First-principles data

crystal, theory, most stable charge with Fermi level in mid gap [e]
S on Zr's site in free-standing monolayer 1T-ZrS2, r2SCAN+rVV10, 0.00